{"compound": "silicon", "space_group": "Fd3̄m", "system": "interstitial K at the 90° Shockley partial, Burgers vector 1/6⟨112⟩, line along ⟨110⟩, glide plane (111), core structure: glide set, with the single-period reconstruction, one defect per 15.4 Å of line", "method": "r²SCAN", "remark": "this method missed its lab check; the clean core has a lower form, which was corrected for", "segregation energy to the dislocation for charge state +1, sign chosen so that positive means attraction [eV]": 2.91}
{"compound": "indium(III) phosphide", "space_group": "F4̄3m", "system": "Ni on In's site at the In core of the Lomer edge dislocation, Burgers vector 1/2⟨110⟩, line along ⟨110⟩, glide plane (001), core structure: 5/7 ring, one defect per 16.7 Å of line", "method": "HSE06 on r²SCAN geometries", "remark": "the same calculation in r2SCAN missed its lab check in Si; may be much too strong, as the cell's other dislocations add to the shear; includes the potential of a charged line, which depends on the cell; the crystal between the cell's cores is strongly sheared", "Eb to the dislocation (Eb > 0 attractive), EF at midgap, q_core = +1, q_bulk = -1 [eV]": 0.54, "segregation energy to the dislocation for charge state -1, sign chosen so that positive means attraction [eV]": 0.22}
{"compound": "silicon carbide", "space_group": "P6₃mc", "system": "Al on Si's site at the C core of the Frank partial of vacancy type, 4H polytype, b = 1/4[0001], line direction ⟨11-20⟩, fault plane (0001), lowest-energy core found, one defect every 12.3 Å along the line", "method": "r²SCAN", "remark": "this method missed its lab check in Si", "segregation energy to the dislocation for charge state -1, sign chosen so that positive means attraction [eV]": 0.81}
{"compound": "gallium(III) arsenide", "space_group": "F4̄3m", "system": "interstitial Li at the Ga core of the 90° Shockley partial, Burgers vector 1/6⟨112⟩, line along ⟨110⟩, glide plane (111), core structure: glide set, with the double-period reconstruction, one defect per 16.0 Å of line", "method": "dielectric-dependent r²SCAN hybrid on r²SCAN geometries", "remark": "the same calculation in r2SCAN missed its lab check in Si; includes the potential of a charged line, which depends on the cell", "segregation energy to the dislocation for charge state +1, sign chosen so that positive means attraction [eV]": 0.61}
{"compound": "germanium", "space_group": "Fd3̄m", "system": "Au on Ge's site at the Lomer edge dislocation, Burgers vector 1/2⟨110⟩, line along ⟨110⟩, glide plane (001), core structure: 5/7 ring, one defect per 16.1 Å of line", "method": "HSE06 on r²SCAN geometries", "remark": "the same calculation in r2SCAN missed its lab check in Si; may be much too strong, as the cell's other dislocations add to the shear; an electronic state is unsure; the crystal between the cell's cores is strongly sheared", "segregation energy to the dislocation for charge state -1, sign chosen so that positive means attraction [eV]": 1.06}